Calculated properties

## Co2NiSn3 (space group Cmmm), (001) surface
r2SCAN results
remark: on the Co2NiSn side of (001), S next to Co, H to Co and Ni
energy of H2S's fragments side by side in r2SCAN: -1.77 eV